CuCdAlTe₃ (copper cadmium aluminum telluride) [Cm]
functional: DD-r²SCANH with spin-orbit coupling
E_g^dir − E_g (DD-r2SCANH): 0.00 eV